At the DFT (r2SCAN) level, the (100) surface of CsAsF4 in C2 (15.2 Å film) shows a specific surface energy of 0.10 J/m^2. According to DFT (r2SCAN), the (110) surface of MnAu2Zn in Fm-3m (6.6 Å film) has a specific surface energy of 1.02 J/m^2. According to hybrid DFT (HSE06), the Bi3TeSe3 (010) surface in No. 11 (8.1 Å film) (remark: doubtful: it includes the strain energy of another functional's geometry) has a specific surface energy of 0.15 J/m^2. At the rigid-ion Morse (force field) level, the calcium zirconate (0001) surface in No. 148 (10.1 Å film) shows a specific surface energy of 0.95 J/m^2. According to MACE-MPA-0 (machine-learned potential), the MoIr2 (100) surface in No. 62 (4.8 Å film) has a specific surface energy of 2.70 J/m^2. At the DFT (r2SCAN) level, the TaPt (110) surface in No. 129 (9.4 Å film) shows a specific surface energy of 2.18 J/m^2. At the HSEsol level, the ScV2B6 (10-10) surface in No. 191 (4.5 Å film) (remark: doubtful: it includes the strain energy of another functional's geometry) shows a specific surface energy of 4.59 J/m^2. According to DFT (PBEsol), the V3W3Mo (001) surface in No. 2 (12.1 Å film) has a specific surface energy of 3.85 J/m^2. At the PET-MAD-S 1.6 (machine-learned potential) level, the (101) surface of AuAgIn4 in P4/mmm (3.8 Å film) shows a specific surface energy of 0.56 J/m^2. At the DFT (r2SCAN) level, the VW8Mo4 (10-11) surface in No. 166 (3.8 Å film) shows a specific surface energy of 3.58 J/m^2. At the hybrid DFT (HSE06) level, the (100) surface of Pd2GeSi in P21 (14.8 Å film) (remark: doubtful: it includes the strain energy of another functional's geometry) shows a specific surface energy of 0.67 J/m^2. According to SevenNet-0 (machine-learned potential), the copper germanium selenide (100) surface in No. 36 (5.8 Å film) has a specific surface energy of 0.17 J/m^2. According to DFT (r2SCAN), the (001) surface of Ni8SnAs2 in P-1 (6.0 Å film) has a specific surface energy of 1.62 J/m^2. According to HSE12s, the (010) surface of Cu2HgGeSSe3 in Cm (16.1 Å film) (remark: doubtful: it includes the strain energy of another functional's geometry) has a specific surface energy of 0.41 J/m^2. According to PET-OMat-S (machine-learned potential), the (010) surface of SrAu2SnS4 in I222 (11.4 Å film) has a specific surface energy of 0.30 J/m^2. At the DFT (r2SCAN) level, the (10-10) surface of MgTiN2 in R-3m (4.3 Å film) shows a specific surface energy of 2.97 J/m^2.